In2Pd3Zn (space group P4/mmm) was studied in SevenNet-0 (machine-learned potential), where its average volume per atom equals 16.9 Å³ per atom.
Within DFT (r2SCAN), Mg6 O3 S1 Se2 (space group P1, no. 1) is found to have an effective mass of electrons of 0.26 m_0.
Within DFT (r2SCAN), Co1 Ga2 Mn3 W2 (space group I4mm, no. 107) is found to have a formation energy of 0.07 eV/atom.
Within DFT (r2SCAN), Al3 N1 P2 (space group Imm2, no. 44) is found to have an effective mass of electrons of 0.36 m_0.
Within r²SCAN+SOC, Ag8 F6 Se1 (space group R-3, no. 148) (remark: doubtful: it includes the strain energy of another functional's geometry) is found to have a formation energy of -0.96 eV/atom.
LiCuHgSnS4 (space group I-4) was studied in DFT (PBEsol), where its average volume per atom equals 21.6 Å³ per atom.
Within TM, Cd2 Ru1 Sc2 (space group I4/mmm, no. 139) is found to have a formation energy of -0.39 eV/atom.
post-perovskite calcium stannate ([100] axis strained uniaxially by +2%) was studied in DFT (PBEsol) (remark: without LO-TO splitting), where its top zone-centre optical mode equals 666 cm⁻¹.
Within DFT (LDA), In2Ga2N3Sb (space group R3m) (at 16 GPa) (remark: doubtful) is found to have an average DOS within approximately ±0.2 eV of the Fermi level of 0.284 states/eV per atom.
Within hybrid DFT (HSE06), Pt4Pd3Si (space group I4/mmm) (+3.38% shear strain between [110] and [001]) is found to have a calculated energy gap of 0.00 eV.
Within PET-OMat-S (machine-learned potential), Ba1 Cu1 Fe1 O5 Y1 (space group P4mm, no. 99) ([001] axis strained uniaxially by +2%) (remark: not the ground state) is found to have an average volume per atom of 13.7 Å³ per atom.
Within r²SCAN+D3(BJ), CaZnAsI (space group R-3m) is found to have a minimum optical phonon frequency ω_min at the Γ point (imaginary modes negative) of 31.46 cm⁻¹.
Within PET-OMAD-S (machine-learned potential), Al4 B1 Sb5 (space group R3m, no. 160) is found to have an average volume per atom of 26.8 Å³ per atom.
Within DFT (PBEsol), Bi1 Sc1 Se3 (space group P21/m, no. 11) is found to have a transverse elastic wave velocity in the polycrystal of 1.550 km/s and a Debye temperature from elastic constants of 171.3 K.
Within PET-MAD-S 1.6+D3(BJ) (machine-learned potential), At4 La4 Se3 Te1 (space group Cm, no. 8) is found to have an average volume per atom of 39.6 Å³ per atom.
Within r²SCAN+SOC, V3Au2 (space group I4/mmm) is found to have an average DOS within approximately ±0.2 eV of the Fermi level of 0.738 states/eV per atom.
Within DFT (PBEsol), InAl5P4Sb2 (space group P3m1) is found to have a Debye temperature from elastic constants of 339.1 K.
Within DFT (r2SCAN), BaPbF6 (space group R-3) (+4.5% shear strain between [1-100] and [0001]) is found to have a strain energy of 1.493 meV per atom and a τ_shear of 0.714 GPa.
Within DFT (LDA), MgC2 (magnesium acetylide) (space group P42/mnm, no. 136) ((001) in-plane biaxial strain of +1%, no out-of-plane cell relaxation) (remark: without LO-TO splitting) is found to have a top zone-centre optical mode of 1962 cm⁻¹.
Within DFT (r2SCAN), Al2 Hf1 Si1 (space group I4/mmm, no. 139) (remark: without LO-TO splitting) is found to have a top zone-centre optical mode of 351 cm⁻¹.
Within DFT (r2SCAN), Au1 K1 Se2 Zn1 (space group Cmme, no. 67) is found to have an average volume per atom of 26.9 Å³ per atom.
YBiO2I2 (space group P4mm) was studied in r²SCAN+D3(BJ), where its minimum optical phonon frequency ω_min at the Γ point (imaginary modes negative) equals 49.41 cm⁻¹.
Al2 S6 Sr3 (space group I4/mmm, no. 139) was studied in HISS, where its calculated energy gap equals 1.08 eV.
Fe1 La2 Mg1 Se6 (space group R-3, no. 148) was studied in DFT (PBEsol), where its average DOS within approximately ±0.2 eV of the Fermi level equals 0.683 states/eV per atom, its near-EF spin polarization equals -64.19 %, its arithmetic mean of the Voigt and Reuss shear moduli equals 10.41 GPa, its modulus of elasticity (Hill average) equals 29.59 GPa, its C11 equals 106.9 GPa and its C12 equals 66.01 GPa.
Hg5ZnS5Te (space group Cm) was studied in DFT (r2SCAN), where its density equals 6.983 g/cm^3, its average nearest-neighbor distance equals 2.426 angstrom, its a-axis length equals 20.94 angstrom, its lattice constant b equals 4.039 angstrom, its c lattice constant equals 7.723 angstrom and its lattice angle β of the conventional cell equals 99.04 degrees.
Within DFT (r2SCAN), As1 Ge2 P2 Sb1 Zn2 (space group P1, no. 1) is found to have a calculated min. direct gap of 0.819 eV.
Au1 Ta2 (space group P4/nmm, no. 129) was studied in MACE-MPA-0 (machine-learned potential), where its minimum optical phonon frequency ω_min at the Γ point (imaginary modes negative) equals 65.25 cm⁻¹.
Within DFT (PBEsol), Ir6 Rh1 Ti1 (space group Fm-3m, no. 225) is found to have a longitudinal acoustic velocity (polycrystalline average) of 5.735 km/s, a transverse elastic wave velocity in the polycrystal of 3.357 km/s and a Debye temperature from elastic constants of 459.9 K.
Within hybrid DFT (HSE06), Au1 Ni1 Sb1 Sn1 (space group P3m1, no. 156) is found to have an average volume per atom of 19.7 Å³ per atom.
Within DFT (PBEsol), Fe1 Hf4 (space group I4/m, no. 87) (under 6 GPa pressure) is found to have an average DOS within approximately ±0.2 eV of the Fermi level of 1.033 states/eV per atom, a near-EF spin polarization of 4.28 % and a largest atomic spin magnetic moment of 0.316 μ_B.
Within hybrid DFT (HSE06), Cd2 Mg1 O3 S1 Zn1 (space group Pm, no. 6) is found to have a minimum first-shell coordination distance d_min of Mg of 1.989 angstrom and a d_max from Mg to its first coordination shell of 2.076 angstrom.
Al2 Ga1 N4 Sc1 (space group Pm, no. 6) (under 16 GPa pressure) was studied in DFT (r2SCAN), where its average volume per atom equals 10.7 Å³ per atom.